Compound  Space group  Method  Γ-point frequency of the computational cell's topmost phonon branch [cm-1]  ΔH_mix relative to Ta3Pt (Pm-3n) and Ta3Ni (Pm-3n) [meV atom⁻¹]
Ta6NiPt  Pm-3  r²SCAN  270.6  -3.393